Computed values

Within PBEsol, VNi6Si (space group P4/mmm, #123) is found to have a lowest optical phonon at the zone centre (negative if imaginary) of 152.5 cm⁻¹.
Within PET-OMAD-S (machine-learned potential), Hf3Zr2VN6 (space group P3m1, #156) is found to have a lowest optical phonon at the zone centre (negative if imaginary) of 58.52 cm⁻¹.
Within vdW-DF2, CdCoO2 (space group P4/mmm, #123) is found to have a lowest optical phonon at the zone centre (negative if imaginary) of -152.8 cm⁻¹.
AsCl5 (space group P63/mmc) was studied in LDA, where its lowest optical phonon at the zone centre (negative if imaginary) equals -42.42 cm⁻¹.
B4N2PAs (space group Pmm2) was studied in rev-vdW-DF2, where its lowest optical phonon at the zone centre (negative if imaginary) equals -83.75 cm⁻¹, its reflectance at 589 nm equals 31.97 %, its refractive index at 589 nm equals 3.161, its extinction coefficient at 589 nm equals 1.128, its refractive index at 193 nm equals 2.287 and its extinction coefficient at 193 nm equals 0.778.
LiLaS2 (space group R-3m, #166) was studied in HSE06, where its lowest optical phonon at the zone centre (negative if imaginary) equals 85.99 cm⁻¹.
Within HSE12s, Sr6In2O (space group Fm-3m, #225) is found to have a lowest optical phonon at the zone centre (negative if imaginary) of -31.18 cm⁻¹.
Within MACE-MPA-0 (machine-learned potential), Fe7Co3 (space group P3m1, #156) is found to have a lowest optical phonon at the zone centre (negative if imaginary) of 26.30 cm⁻¹.
CdCu4O5 (space group I4/mmm, #139) was studied in SevenNet-0 (machine-learned potential), where its lowest optical phonon at the zone centre (negative if imaginary) equals -184.0 cm⁻¹.
PbLaPSe (space group R3m, #160) was studied in PBEsol, where its lowest optical phonon at the zone centre (negative if imaginary) equals 58.68 cm⁻¹.
Within PBEsol, Tl3AsSe3 (thallium arsenic selenide) (space group R3m, #160) (ε = +2.25% along [1-100], all other strain components zero) is found to have a lowest optical phonon at the zone centre (negative if imaginary) of 18.17 cm⁻¹.
Within HSE06, LuPo (lutetium polonide) (space group P63/mmc, #194) is found to have a lowest optical phonon at the zone centre (negative if imaginary) of 71.09 cm⁻¹.
Ta8Mg (space group I4/mmm, #139) was studied in PET-OMAD-S (machine-learned potential), where its lowest optical phonon at the zone centre (negative if imaginary) equals 47.95 cm⁻¹.
UIr2Ge2 (space group I4/mmm) (+3% biaxial strain in the (001) plane, other dimensions held) was studied in CHGNet 0.3.0 (machine-learned potential) (remark: not the ground state), where its lowest optical phonon at the zone centre (negative if imaginary) equals -37.68 cm⁻¹.
NiZrO3 (space group R-3, #148) was studied in PBEsol, where its lowest optical phonon at the zone centre (negative if imaginary) equals 164.0 cm⁻¹.
Within PBEsol, Ru4Pt2NiAl7 (space group C2/m) is found to have a lowest optical phonon at the zone centre (negative if imaginary) of 115.7 cm⁻¹.
CdHgSSe (space group P3m1, #156) (-2.4% isotropic strain within the (0001) plane) was studied in r2SCAN, where its lowest optical phonon at the zone centre (negative if imaginary) equals 23.70 cm⁻¹.
Within rVV10, C3H6NSb (space group C2/c, #15) is found to have a lowest optical phonon at the zone centre (negative if imaginary) of 23.85 cm⁻¹.
Within PET-OMat-S (machine-learned potential), CsWSO6 (space group P312) is found to have a lowest optical phonon at the zone centre (negative if imaginary) of 53.05 cm⁻¹.
SrRh2S6 (space group P-31m, #162) was studied in PBEsol, where its lowest optical phonon at the zone centre (negative if imaginary) equals -74.89 cm⁻¹.
Within MACE-MPA-0 (machine-learned potential), Mo2Ru3 (space group I4/mmm) is found to have a lowest optical phonon at the zone centre (negative if imaginary) of -55.71 cm⁻¹.
TaCrAl6 (space group P4/mmm, #123) was studied in PET-OMat-S (machine-learned potential), where its lowest optical phonon at the zone centre (negative if imaginary) equals 126.2 cm⁻¹.
CaTiPb2O6 (space group P4mm, #99) was studied in MACE-MPA-0 (machine-learned potential), where its lowest optical phonon at the zone centre (negative if imaginary) equals -48.07 cm⁻¹.
Ca2Pd2Ag (space group C2/c, #15) was studied in r2SCAN, where its lowest optical phonon at the zone centre (negative if imaginary) equals 61.02 cm⁻¹.
Within PBEsol, CoRhAl (space group P3m1, #156) is found to have a lowest optical phonon at the zone centre (negative if imaginary) of 75.22 cm⁻¹.
Fe2PtCo2Ni2 (space group C2/m, #12) was studied in MACE-MPA-0 (machine-learned potential), where its lowest optical phonon at the zone centre (negative if imaginary) equals 107.4 cm⁻¹.
C12H12O4 (space group C2/m) (at 3 GPa) was studied in PET-OMat-S+D3(BJ) (machine-learned potential), where its lowest optical phonon at the zone centre (negative if imaginary) equals -94.34 cm⁻¹.
Within PBEsol, NiAgRu6 (space group P2/m, #10) is found to have a lowest optical phonon at the zone centre (negative if imaginary) of 77.91 cm⁻¹.
Within SevenNet-l3i5 (machine-learned potential), CaNi2Al (space group P4/mmm) is found to have a lowest optical phonon at the zone centre (negative if imaginary) of 136.2 cm⁻¹.
Sc2CoGa (space group P4/mmm, #123) was studied in LDA, where its lowest optical phonon at the zone centre (negative if imaginary) equals 130.9 cm⁻¹.
KBe2BO3Cl2 (space group R32, #155) was studied in SevenNet-l3i5 (machine-learned potential), where its lowest optical phonon at the zone centre (negative if imaginary) equals 73.09 cm⁻¹.
A 2D sheet of CrTe2 (chromium ditelluride) was studied in PBEsol, where its lowest optical phonon at the zone centre (negative if imaginary) equals 99.31 cm⁻¹.